crystal, symmetry, observed, theory, density [g/cm³], energy above competing phases [meV/atom], cohesive energy [eV/atom], states at Fermi level [per eV per atom]
EuTa2O6, C2/m, -, PBE, 7.58, 26, 7.07, 0.22
Ti2O, R3, "Ti2O (hexagonal, P-3m1): density 5 g/cm³ (X-ray density)", r2SCAN, 5.09, 19, 6.04, 0.33